Computed values

titanium silicide (TiSi2) (space group Fddd), Al(Ti), with a the shortest axis and c the longest | PBEsol + defect scattering theory (remark: not checked against measurements) | average residual resistivity per at.% over crystal directions, dilute limit: 26.0 μΩ cm per at.%
aqueous half-reaction [MoOF5]²⁻ + H⁺ + e⁻ ⇌ [MoF5(OH)]²⁻ | ωB97M-V/SMD//B3LYP-D4 with 12 explicit outer waters (remark: the method's mean absolute error on like measurements is 0.19 V) | E°_red (vs. SHE): -0.16 V
ordered Hf0.5Zr0.5O2 (space group Pc), V(Zr)-H(i) associate, polar orthorhombic phase, Hf and Zr in alternate (001) planes, charge -3, atom: O with 1 H at 0.97 Å, 1 Hf at 2.14 Å and 1 Zr at 2.17 Å, 1.0 Å from the defect | PBEsol ΔSCF on r2SCAN geometries (remark: such values missed their lab check) | ΔE_B(O 1s) relative to the same site in the perfect lattice: 0.87 eV | O 1s XPS chemical shift vs. the mean of all oxygen sites in the defect-free crystal: 0.65 eV
hafnium nickel germanide (Hf3Ni4Ge4) (space group Immm), r2SCAN structure, axes a < b < c | HSE06 hybrid DFT | average Fermi velocity: 4.60 ×10⁵ m/s